Q: What does r2SCAN+rVV10 give for YCrB4 (space group #55)?
A: The bulk modulus is 206 GPa.

Q: What does r2SCAN meta-GGA give for TaAlC2 (space group P63/mmc)?
A: The bulk modulus is 255 GPa.

Task: estimate the the study of doping limits (r2SCAN, against HSE06's band edges) result for MgO (magnesia) (space group #194).
Answer: p-type doping limit above the valence-band top 0.59 eV and n-type doping limit below the conduction-band bottom 0.29 eV

Q: What does r2SCAN meta-GGA give for Ta3W2Sb2 (space group #139)?
A: The formation energy is -0.07 eV/atom.